Simulation summary

When CsRb₂Br₃F₆ (C2/m, monoclinic) is calculated with PBEsol+D3(BJ), the hole mass (harmonic mean over directions) is 2.944 m_e.

We ran HSE12 on AlGaV2O8 (Cm) (remark: doubtful) and found that its hole mass (harmonic mean over directions) is 2.085 m_e.

When LaBrI₂ (P2₁/m, monoclinic) is calculated with r2SCAN, the hole mass (harmonic mean over directions) is 0.756 m_e.

When SnSi5 (I-4m2) is calculated with WC, the hole mass (harmonic mean over directions) is 0.185 m_e.

When LiLuNiSn (F-43m, cubic) is calculated with r2SCAN, the hole mass (harmonic mean over directions) is 0.260 m_e.

When FrLiHgTeSe (C222₁, orthorhombic) is calculated with vdW-DF-cx, the hole mass (harmonic mean over directions) is 0.307 m_e.

We ran LDA on Zr₂PbGeS₆Se₂ (Cm, monoclinic) and found that its hole mass (harmonic mean over directions) is 0.453 m_e.

We ran PBEsol+SOC on LiAlSe2 (P-4m2) (remark: doubtful) and found that its hole mass (harmonic mean over directions) is 0.557 m_e.

When Cu₂Al₂SeSTe₂ (C2, monoclinic) is calculated with r2SCAN, the hole mass (harmonic mean over directions) is 0.400 m_e.

We ran PBEsol on NaGeP (R3m, rhombohedral) and found that its hole mass (harmonic mean over directions) is 0.439 m_e, its shear modulus (Hill average) is 27.53 GPa, its Young's modulus (Hill average) is 67.97 GPa, its elastic constant C11 is 110.5 GPa and its elastic constant C12 is 23.28 GPa.

We ran HLE16 on SbInO₃ (Pnma, orthorhombic) and found that its hole mass (harmonic mean over directions) is 2.568 m_e.

When La₃AgO₆ (P2/m, monoclinic) is calculated with PBEsol, the hole mass (harmonic mean over directions) is 2.163 m_e, the shear modulus (Hill average) is 45.69 GPa, the Young's modulus (Hill average) is 121.8 GPa, the Poisson's ratio (Hill average) is 0.332 and the longitudinal speed of sound in a polycrystal is 5.161 km/s.

We ran r2SCAN on NaLiNb₂S₄ (P-3m1, trigonal) and found that its hole mass (harmonic mean over directions) is 0.590 m_e.

We ran r2SCAN on MgPb₂S₃ (Immm, orthorhombic) (remark: doubtful) and found that its hole mass (harmonic mean over directions) is 0.414 m_e.

When Al2Se2Te (I41md) is calculated with WC, the hole mass (harmonic mean over directions) is 1.504 m_e.

We ran PBEsol on Pb₂HfTiO₆ (R3, rhombohedral) and found that its hole mass (harmonic mean over directions) is 0.666 m_e, its shear modulus (Hill average) is 24.01 GPa, its Young's modulus (Hill average) is 59.45 GPa, its elastic constant C11 is 168.8 GPa and its elastic constant C12 is 68.54 GPa.